{"formula": "1 µm of Ga4AsP3, doped to 1e15 cm⁻³", "xc": "PBE bands matched to HSE06, with golden-rule ionisation and PBE phonon scattering in an energy-diffusion equation", "field at which holes ionise 10⁴ times per cm [MV/cm]": 0.443}
{"formula": "1.4 µm thick GaIn3P4 layer with a doping concentration of 2.2 × 10¹⁶ cm⁻³", "xc": "PBE bands matched to HSE06, with golden-rule ionisation and PBE phonon scattering in an energy-diffusion equation", "field at which holes ionise 10⁴ times per cm [MV/cm]": 0.486}
{"formula": "0.85 µm layer of doped (1 × 10¹⁵/cm³) In2AsP", "xc": "PBE bands matched to HSE06, with golden-rule ionisation and PBE phonon scattering in an energy-diffusion equation", "field at which holes ionise 10⁴ times per cm [MV/cm]": 0.327}
{"formula": "1.5 µm layer of doped (1 × 10¹⁵/cm³) GeSi", "xc": "PBE bands matched to HSE06, with golden-rule ionisation and PBE phonon scattering in an energy-diffusion equation", "field at which holes ionise 10⁴ times per cm [MV/cm]": 0.285}
{"formula": "1.15 µm of Al2Ga2As3P, doped to 1e15 cm⁻³", "xc": "PBE bands matched to HSE06, with golden-rule ionisation and PBE phonon scattering in an energy-diffusion equation", "field at which holes ionise 10⁴ times per cm [MV/cm]": 0.484}
{"formula": "1.4 µm layer of doped (1 × 10¹⁵/cm³) Ga2AsP", "xc": "PBE bands matched to HSE06, with golden-rule ionisation and PBE phonon scattering in an energy-diffusion equation", "field at which holes ionise 10⁴ times per cm [MV/cm]": 0.420}
{"formula": "1.15 µm of AlGaAs2, doped to 1e15 cm⁻³", "xc": "PBE bands matched to HSE06, with golden-rule ionisation and PBE phonon scattering in an energy-diffusion equation", "field at which holes ionise 10⁴ times per cm [MV/cm]": 0.412}